First-principles data

Crystal  Space group  Method  Mean interatomic distance between tantalum and its 11 nearest neighbouring atoms [Å]
TaNb3As4P4  P1  DFT-r2SCAN  2.801